Simulation summary

Task: estimate the DFT-PBEsol result for hexagonal niobium disilicide(0001) (4.4 Å slab).
Answer: electronic DOS in a window of about ±0.2 eV centered on the Fermi energy 0.501 states/eV per atom

Task: estimate the DFT (r2SCAN) result for ordered Cd0.5Zn0.5S0.5Se0.5 in Pmc21, no. 26.
Answer: volume per atom 23.9 A^3/atom

Q: What does PBE+D3(BJ) give for a neutral missing Te atom (v_{Te}) (site 2 of 3) in ordered MoSSe0.25Te0.75 in P3m1, no. 156 (36-atom supercell)?
A: The calculated gap between the highest occupied and lowest unoccupied levels is 0.043 eV.

Q: What does DFT-PBE give for BaSr7Zn4S12 in Pm?
A: The electron effective mass is 0.51 m0.

Q: What does DFT (r2SCAN) give for inverse spinel cadmium stannate in Imma, no. 74?
A: The calculated maximum bandgap in the neighbourhood of the Fermi energy is 0.669 eV and the calculated gap between the highest occupied and lowest unoccupied levels is 0.669 eV.

Task: estimate the DFT-PBEsol result for a Se-for-Cl substitution (Se_{Cl}) (next to 6 K) in K2NaCl3 in P-3m1, no. 164 (+1.5% biaxial strain in the (0001) plane (cubic {111}), 8.33% Se substitution) (remark: doubtful).
Answer: cell length c 10.47 angstrom

Task: estimate the TPSS result for HP3-silicon disulfide(110) (11.4 Å slab) (remark: doubtful: it includes the strain energy of another functional's geometry).
Answer: surface energy 0.54 J/m^2

Q: What does DFT (LDA) give for the (110) surface of MnRhP4 in P2/m (4.8 Å film) (remark: doubtful)?
A: The workfunction is 5.01 eV.

Q: What does HSE06@PBE give for a (001) film of CsI (cesium iodide) (thickness of about 12 Å, with substitution of the outermost Cs by Ag)?
A: The ionization potential (IP) is 7.12 eV.

Task: estimate the DFT-PBE result for a neutral missing La atom (v_{La}) in LaSb2 (lanthanum diantimonide) in Cmce, no. 64 (24-atom supercell, Sb-rich conditions) (remark: doubtful).
Answer: defect formation energy 1.07 eV

Q: What does DFT-PBE give for HfWTe8(110) in P422, no. 89 (18.7 Å slab)?
A: The surface energy is 0.15 J/m^2.

When bulk AlP (F-43m) is measured, the smallest direct gap is 3.6 eV (298 K).
Q: What does HSE06@PBE give for the (110) surface of zinc-blende AlP in F-43m (7.8 Å film)?
A: The calculated lowest direct bandgap is 2.585 eV.

Q: What does SevenNet-l3i5 (machine-learned potential) give for ordered Hf0.5Ti0.5O2(100) in I-4m2, no. 119 (5.8 Å slab)?
A: The surface energy is 0.74 J/m^2.

Task: estimate the DFT (LDA) result for a sheet of r-boron nitride in R3m, no. 160 (2 monolayers).
Answer: energy of cleavage 0.33 J/m^2

Q: What does DFT-PBE give for a sheet of ordered CrI0.5ClBr1.5?
A: The electron affinity is 4.76 eV.

Task: estimate the DFT-PBE result for a La-for-Ca substitution (La_{Ca}) (6-fold site) in Ca3AsSb in Pmm2, no. 25 ((001) biaxial strain ε∥ = -1% (ordered-cell indexing), 5.56% La).
Answer: unit-cell parameter a 4.745 angstrom, b lattice parameter 5.235 angstrom, cell length c 7.301 angstrom, average distance from the impurity site to the 6 nearest atoms 3.329 angstrom and volume change per atom 0.211 %

Q: What does optB88-vdW give for ordered NiSe0.5Te0.5 in R3m, no. 160?
A: The electronic DOS in a window of about ±0.2 eV centered on the Fermi energy is 0.717 states/eV per atom and the mean Fermi speed is 4.499 10⁵ m/s.

Q: What does PET-OMAD-S+D3(BJ) (machine-learned potential) give for ZnBi2Se4 in R-3m, no. 166?
A: The elastic modulus C44 is 27.80 GPa.

Q: What does DFT-PBEsol give for neutral antisite As on the C sublattice (As_{C}) in Nb2CAs MAX phase (vs. pure elements, 32 atoms/cell)?
A: The defect formation energy is 2.30 eV.

Q: What does DFT-PBE give for a neutral missing Al atom (v_{Al}) (site 3 of 5) in GaAl5P6 in P3m1, no. 156 (36-atom supercell)?
A: The largest single-site spin moment (m_max) is 0.190 μB.

Task: estimate the DFT-PBEsol result for Ga4N3P in P3m1, no. 156.
Answer: electronic DOS in a window of about ±0.4 eV centered on the Fermi energy 0.062 states/eV per atom

Task: estimate the DFT-PBEsol result for Hf3TiO8 in Fmm2.
Answer: unit-cell parameter a 7.049 angstrom, b lattice parameter 7.049 angstrom and cell length c 10.29 angstrom

Task: estimate the HSE06@PBE result for a (100)-oriented surface of argutite (germanium dioxide) (11.1 Å slab).
Answer: ionization potential (IP) 9.77 eV

Task: estimate the AM05 result for cubic scandium nitride(110) (9.5 Å slab).
Answer: ionization potential (IP) 2.89 eV

Q: What does DFT-PBE give for WSBr in F-43m, no. 216 (remark: doubtful)?
A: The hole effective mass mh* harmonically averaged over directions is 3.761 m0.

Q: What does PW91 give for Y2AlGaO6 in R-3?
A: The electron effective mass is 0.57 m0.

Q: What does MACE-MPA-0+D3(BJ) (machine-learned potential) give for ordered Cd0.75Zn0.25Cl2 in C2/m, no. 12?
A: The GH is 9.68 GPa, the Young's modulus E in the Hill approximation is 25.05 GPa and the Poisson's ratio νH in the Hill approximation is 0.294.

Task: estimate the PBE+D3(BJ) result for a sheet of Cd2PCl in P3m1, no. 156 (2 monolayers).
Answer: calculated band-gap energy 0.00 eV

Task: estimate the DFT-PBEsol result for K2PtH4 in I4/mmm, no. 139.
Answer: heat of formation -0.42 eV/atom

Q: What does SevenNet-l3i5+D3(BJ) (machine-learned potential) give for a neutral missing Al atom (v_{Al}) (site 1 of 2) in γ-aluminum hydride (48-atom supercell, H-rich conditions)?
A: The defect formation energy is 2.46 eV.

Q: What does GLLB-SC give for GeTe in Ibam?
A: The calculated lowest direct bandgap is 0.521 eV.

Task: estimate the PET-OMAD-S (machine-learned potential) result for TiTaGe2Si2 in C2, no. 5.
Answer: lowest optical phonon frequency at Γ (imaginary shown as negative) 132.7 cm-1